Simulation summary

With LAK, we obtain for La5Ru3Al2 (I213) (r2SCAN structure) a G/A (ballistic) across (001) of 0.246 ×10¹⁵ S/m², a G/A (ballistic) across (110) of 0.242 ×10¹⁵ S/m² and a G/A (ballistic) across (111) of 0.243 ×10¹⁵ S/m². With PBEsol, we obtain for KAu₄Sn₂ (I4̄c2) (structure optimized with r2SCAN) a G/A (ballistic) across (001) of 0.488 ×10¹⁵ S/m², a G/A (ballistic) across (100) of 0.343 ×10¹⁵ S/m², a G/A (ballistic) across (110) of 0.348 ×10¹⁵ S/m², a G/A (ballistic) across (101) of 0.446 ×10¹⁵ S/m² and a G/A (ballistic) across (111) of 0.423 ×10¹⁵ S/m². With r2SCAN, we obtain for Ta₄AlC₃ (P6₃/mmc) (structure optimized with r2SCAN) a G/A (ballistic) across (0001) of 0.364 ×10¹⁵ S/m², a G/A (ballistic) across (101̄0) of 0.452 ×10¹⁵ S/m², a G/A (ballistic) across (112̄0) of 0.459 ×10¹⁵ S/m² and a G/A (ballistic) across (101̄1) of 0.452 ×10¹⁵ S/m². Calculations on Cu2SnTe3 (Imm2) (r2SCAN structure, axes a < c < b) with LAK (remark: without dispersion, so weakly bound layers or chains may lie too far apart; its Fermi surface is small, so slight doping could change this greatly; it has a gap, or nearly one, in some functional, so may be no metal) yield a G/A (ballistic) across (001) of 0.0159 ×10¹⁵ S/m², a G/A (ballistic) across (100) of 0.0201 ×10¹⁵ S/m², a G/A (ballistic) across (010) of 0.0114 ×10¹⁵ S/m², a G/A (ballistic) across (110) of 0.0195 ×10¹⁵ S/m², a G/A (ballistic) across (101) of 0.0196 ×10¹⁵ S/m² and a G/A (ballistic) across (011) of 0.0157 ×10¹⁵ S/m². Calculations on HfMoSi (Pnma) (geometry optimized at the r²SCAN level, axis convention b < a < c) with LAK yield a G/A (ballistic) across (001) of 0.332 ×10¹⁵ S/m², a G/A (ballistic) across (100) of 0.339 ×10¹⁵ S/m², a G/A (ballistic) across (010) of 0.298 ×10¹⁵ S/m², a G/A (ballistic) across (110) of 0.312 ×10¹⁵ S/m², a G/A (ballistic) across (101) of 0.333 ×10¹⁵ S/m² and a G/A (ballistic) across (011) of 0.301 ×10¹⁵ S/m². With r2SCAN + spin-orbit coupling, we obtain for NiGe2 (Cmce) (r2SCAN structure, axes c < b < a) a G/A (ballistic) across (111) of 0.662 ×10¹⁵ S/m². Calculations on Ni₃Sn (Pmmn) (relaxed using the r2SCAN functional, a the shortest axis and b the longest) with HSE06 yield a G/A (ballistic) across (001) of 0.779 ×10¹⁵ S/m², a G/A (ballistic) across (100) of 0.785 ×10¹⁵ S/m², a G/A (ballistic) across (010) of 0.684 ×10¹⁵ S/m², a G/A (ballistic) across (110) of 0.772 ×10¹⁵ S/m², a G/A (ballistic) across (101) of 0.828 ×10¹⁵ S/m² and a G/A (ballistic) across (011) of 0.714 ×10¹⁵ S/m². With r2SCAN + spin-orbit coupling, we obtain for Cd₃In (Pm3̄m) (structure optimized with r2SCAN) (remark: the lattice has imaginary phonons at 295 K in one or more functionals) a G/A (ballistic) across (001) of 0.874 ×10¹⁵ S/m², a G/A (ballistic) across (110) of 0.869 ×10¹⁵ S/m² and a G/A (ballistic) across (111) of 0.857 ×10¹⁵ S/m². Calculations on I (Immm) (r2SCAN-optimized geometry with lattice parameters a < b < c) with PBEsol (remark: without dispersion, so weakly bound layers or chains may lie too far apart; the lattice has imaginary phonons at 295 K in one or more functionals) yield a G/A (ballistic) across (001) of 0.0299 ×10¹⁵ S/m², a G/A (ballistic) across (100) of 0.734 ×10¹⁵ S/m², a G/A (ballistic) across (010) of 0.328 ×10¹⁵ S/m², a G/A (ballistic) across (110) of 0.647 ×10¹⁵ S/m², a G/A (ballistic) across (101) of 0.685 ×10¹⁵ S/m² and a G/A (ballistic) across (011) of 0.294 ×10¹⁵ S/m². With PBEsol, we obtain for YAu3 (Pmmn) (r2SCAN structure, axes a < c < b) a G/A (ballistic) across (111) of 0.465 ×10¹⁵ S/m². Calculations on Lu₇Te (Cmcm) (r2SCAN-optimized geometry with lattice parameters a < b < c) with r2SCAN (remark: a lower, magnetic state may exist) yield a G/A (ballistic) across (001) of 0.164 ×10¹⁵ S/m², a G/A (ballistic) across (100) of 0.434 ×10¹⁵ S/m², a G/A (ballistic) across (010) of 0.159 ×10¹⁵ S/m², a G/A (ballistic) across (110) of 0.421 ×10¹⁵ S/m², a G/A (ballistic) across (101) of 0.428 ×10¹⁵ S/m² and a G/A (ballistic) across (011) of 0.162 ×10¹⁵ S/m². Calculations on YPt₂ (Fd3̄m) (structure optimized with r2SCAN) with HSE06 yield a G/A (ballistic) across (001) of 0.421 ×10¹⁵ S/m², a G/A (ballistic) across (110) of 0.443 ×10¹⁵ S/m² and a G/A (ballistic) across (111) of 0.452 ×10¹⁵ S/m². With r2SCAN + spin-orbit coupling, we obtain for Li₂Ga (Cmcm) (relaxed using the r2SCAN functional, c the shortest axis and b the longest) a G/A (ballistic) across (001) of 0.558 ×10¹⁵ S/m², a G/A (ballistic) across (100) of 0.456 ×10¹⁵ S/m², a G/A (ballistic) across (010) of 0.349 ×10¹⁵ S/m², a G/A (ballistic) across (110) of 0.449 ×10¹⁵ S/m², a G/A (ballistic) across (101) of 0.499 ×10¹⁵ S/m² and a G/A (ballistic) across (011) of 0.563 ×10¹⁵ S/m². Calculations on CuAuSn (I4/mmm) with TASK (remark: not checked against measurements) yield a G/A (ballistic) across (001) of 0.540 ×10¹⁵ S/m², a G/A (ballistic) across (100) of 0.769 ×10¹⁵ S/m², a G/A (ballistic) across (110) of 0.735 ×10¹⁵ S/m², a G/A (ballistic) across (101) of 0.769 ×10¹⁵ S/m², a G/A (ballistic) across (111) of 0.737 ×10¹⁵ S/m² and an orientation-averaged ballistic conductance per unit area of 0.701 ×10¹⁵ S/m². With r2SCAN + spin-orbit coupling, we obtain for LaIr₄B₄ (P4₂/n) (structure optimized with r2SCAN) a G/A (ballistic) across (001) of 0.344 ×10¹⁵ S/m², a G/A (ballistic) across (100) of 0.143 ×10¹⁵ S/m², a G/A (ballistic) across (110) of 0.146 ×10¹⁵ S/m², a G/A (ballistic) across (101) of 0.317 ×10¹⁵ S/m² and a G/A (ballistic) across (111) of 0.295 ×10¹⁵ S/m². With LAK, we obtain for beta-Ta₂H (C222) (r2SCAN-optimized geometry with lattice parameters a < b < c) a G/A (ballistic) across (111) of 0.807 ×10¹⁵ S/m². With PBEsol, we obtain for LaNi (Cmcm) (relaxed using the r2SCAN functional, a the shortest axis and b the longest) a G/A (ballistic) across (111) of 0.692 ×10¹⁵ S/m². Calculations on C14 MgZn₂ (structure optimized with r2SCAN) with LAK yield a G/A (ballistic) across (0001) of 0.396 ×10¹⁵ S/m², a G/A (ballistic) across (101̄0) of 0.423 ×10¹⁵ S/m², a G/A (ballistic) across (112̄0) of 0.432 ×10¹⁵ S/m² and a G/A (ballistic) across (101̄1) of 0.432 ×10¹⁵ S/m². With PBEsol, we obtain for TaMo₂B₂ (P4/mbm) (structure optimized with r2SCAN) a G/A (ballistic) across (001) of 0.700 ×10¹⁵ S/m², a G/A (ballistic) across (100) of 0.772 ×10¹⁵ S/m², a G/A (ballistic) across (110) of 0.733 ×10¹⁵ S/m², a G/A (ballistic) across (101) of 0.718 ×10¹⁵ S/m² and a G/A (ballistic) across (111) of 0.734 ×10¹⁵ S/m². Calculations on HfVSi (P4/nmm) (structure optimized with r2SCAN) with PBEsol yield a G/A (ballistic) across (001) of 0.289 ×10¹⁵ S/m², a G/A (ballistic) across (100) of 0.547 ×10¹⁵ S/m², a G/A (ballistic) across (110) of 0.479 ×10¹⁵ S/m², a G/A (ballistic) across (101) of 0.503 ×10¹⁵ S/m² and a G/A (ballistic) across (111) of 0.469 ×10¹⁵ S/m². Calculations on Cu₃Al (Pmmn) (relaxed using the r2SCAN functional, a the shortest axis and b the longest) with PBEsol yield a G/A (ballistic) across (001) of 0.946 ×10¹⁵ S/m², a G/A (ballistic) across (100) of 1.06 ×10¹⁵ S/m², a G/A (ballistic) across (010) of 0.956 ×10¹⁵ S/m², a G/A (ballistic) across (110) of 1.01 ×10¹⁵ S/m², a G/A (ballistic) across (101) of 1.02 ×10¹⁵ S/m² and a G/A (ballistic) across (011) of 0.975 ×10¹⁵ S/m². Calculations on Ni5Ga3 (Cmmm) (with the a axis shorter than b) with HSE06 (remark: not checked against measurements; this method has a lower state, which isn't used) yield a G/A (ballistic) across (001) of 0.552 ×10¹⁵ S/m², a G/A (ballistic) across (100) of 0.667 ×10¹⁵ S/m², a G/A (ballistic) across (010) of 0.485 ×10¹⁵ S/m², a G/A (ballistic) across (110) of 0.586 ×10¹⁵ S/m², a G/A (ballistic) across (101) of 0.578 ×10¹⁵ S/m² and a G/A (ballistic) across (011) of 0.558 ×10¹⁵ S/m². With LAK, we obtain for LuAgSn (P-62m) (r2SCAN structure) a G/A (ballistic) across (0001) of 0.136 ×10¹⁵ S/m², a G/A (ballistic) across (101̄0) of 0.0840 ×10¹⁵ S/m², a G/A (ballistic) across (112̄0) of 0.0817 ×10¹⁵ S/m² and a G/A (ballistic) across (101̄1) of 0.125 ×10¹⁵ S/m². Calculations on LuNiAl₂ (Cmcm) (relaxed using the r2SCAN functional, a the shortest axis and b the longest) with r2SCAN yield a G/A (ballistic) across (111) of 0.508 ×10¹⁵ S/m². With LAK, we obtain for CuSe (Cmcm) (r2SCAN structure, axes a < b < c) a G/A (ballistic) across (111) of 0.377 ×10¹⁵ S/m². Calculations on Zr₃Cu₄Ge₂ (P6̄2m) (structure optimized with r2SCAN) with HSE06 yield a G/A (ballistic) across (0001) of 0.212 ×10¹⁵ S/m², a G/A (ballistic) across (101̄0) of 0.216 ×10¹⁵ S/m², a G/A (ballistic) across (112̄0) of 0.216 ×10¹⁵ S/m² and a G/A (ballistic) across (101̄1) of 0.226 ×10¹⁵ S/m². With HSE06, we obtain for YMgAl (P-62m) (r2SCAN structure) a G/A (ballistic) across (0001) of 0.145 ×10¹⁵ S/m², a G/A (ballistic) across (101̄0) of 0.0761 ×10¹⁵ S/m², a G/A (ballistic) across (112̄0) of 0.0730 ×10¹⁵ S/m² and a G/A (ballistic) across (101̄1) of 0.128 ×10¹⁵ S/m². Calculations on LiMgPdSn (F4̄3m) (structure optimized with r2SCAN) with PBEsol yield a G/A (ballistic) across (001) of 0.618 ×10¹⁵ S/m², a G/A (ballistic) across (110) of 0.617 ×10¹⁵ S/m² and a G/A (ballistic) across (111) of 0.642 ×10¹⁵ S/m². With PBEsol, we obtain for SrAl₂Si₂ (P3̄m1) (structure optimized with r2SCAN) a G/A (ballistic) across (0001) of 0.0795 ×10¹⁵ S/m², a G/A (ballistic) across (101̄0) of 0.135 ×10¹⁵ S/m², a G/A (ballistic) across (112̄0) of 0.137 ×10¹⁵ S/m² and a G/A (ballistic) across (101̄1) of 0.127 ×10¹⁵ S/m². With RPBE, we obtain for Al₄Ca (I4/mmm) (remark: not checked against measurements) a G/A (ballistic) across (001) of 0.255 ×10¹⁵ S/m², a G/A (ballistic) across (100) of 0.467 ×10¹⁵ S/m², a G/A (ballistic) across (110) of 0.471 ×10¹⁵ S/m², a G/A (ballistic) across (101) of 0.445 ×10¹⁵ S/m², a G/A (ballistic) across (111) of 0.459 ×10¹⁵ S/m² and an orientation-averaged ballistic conductance per unit area of 0.406 ×10¹⁵ S/m². With r2SCAN + spin-orbit coupling, we obtain for Ti₃AlC₂ (P6₃/mmc) (remark: not checked against measurements) a G/A (ballistic) across (0001) of 0.168 ×10¹⁵ S/m², a G/A (ballistic) across (101̄0) of 0.450 ×10¹⁵ S/m², a G/A (ballistic) across (112̄0) of 0.436 ×10¹⁵ S/m², a G/A (ballistic) across (101̄1) of 0.447 ×10¹⁵ S/m² and an orientation-averaged ballistic conductance per unit area of 0.372 ×10¹⁵ S/m². Calculations on TiAs₂ (Pnnm) (relaxed using the r2SCAN functional, c the shortest axis and b the longest) with LAK yield a G/A (ballistic) across (111) of 0.122 ×10¹⁵ S/m².